Calculated properties

r²SCAN shifted to the HSE06 gap run on CsMnH3 [P63/mmc] finished: RI (long-wavelength limit) = 1.92, high-frequency dielectric constant ε∞ = 3.67, index of refraction at 589 nm = 2.05, zero-frequency electronic birefringence Δn(0) = 0.230, refractive-index anisotropy at 589 nm = 0.303, threshold energy for direct absorption of 1 per micrometer = 2.74 eV
r²SCAN+rVV10 shifted to the HSE06 gap run on Rb₂Ag₂NpSe₄ [C2/m] finished: RI (long-wavelength limit) = 2.48, high-frequency dielectric constant ε∞ = 6.14, index of refraction at 589 nm = 2.81, zero-frequency electronic birefringence Δn(0) = 0.284, refractive-index anisotropy at 589 nm = 0.531, threshold energy for direct absorption of 1 per micrometer = 1.70 eV
r²SCAN+rVV10 shifted to the HSE06 gap run on C₄H₃BF₂LiNO₄ [Pnma] finished: RI (long-wavelength limit) = 1.51, high-frequency dielectric constant ε∞ = 2.29, index of refraction at 589 nm = 1.53, zero-frequency electronic birefringence Δn(0) = 0.119, refractive-index anisotropy at 589 nm = 0.128, Abbe number = 59
r²SCAN shifted to the HSE06 gap run on Pr₃Si₂S₈I [C2/c] finished: RI (long-wavelength limit) = 2.41, high-frequency dielectric constant ε∞ = 5.79, index of refraction at 589 nm = 2.52, zero-frequency electronic birefringence Δn(0) = 0.017, refractive-index anisotropy at 589 nm = 0.022, Abbe number = 16